Calculated properties

DFT (r2SCAN) run on amorphous InGaZnO4, O atom (bonded to 2 In, 1 Ga and 1 Zn; 3.21 Å from the defect) at an O vacancy (charge 0; the missing O was bonded to 1 Ga and 3 Zn; nearest metals Zn at 1.7 Å, Zn at 1.8 Å, Ga at 1.8 Å, Zn at 2.6 Å and In at 3.4 Å) (remark: not checked against measurements; a learned potential made the glass; with the core hole its sign may differ) finished: initial-state O 1s core-level binding energy shift relative to the O average in the defect-free film = -0.32 eV, initial-state contribution to the O 1s binding energy shift, referenced to the same atom with no defect present = 0.01 eV